r2SCAN run on OsGa3 [No. 136], (001) plane strained biaxially by +1.2% finished: calculated smallest direct gap = 1.086 eV